Simulation summary

According to LAK on r2SCAN geometries, a Ga atom (bonded to 4 O; 1.91 Å from the defect) at an O vacancy (charge +2; the missing O was bonded to 3 Ga; nearest metals Ga at 1.9 Å, Ga at 1.9 Å, Ga at 2.0 Å, Ga at 3.5 Å and Ga at 3.6 Å) in amorphous In-Ga oxide (In:Ga = 1:5) (remark: such values missed their lab check; a learned potential made the glass) has a ⁷¹Ga quadrupolar coupling constant C_Q of -17.6 MHz.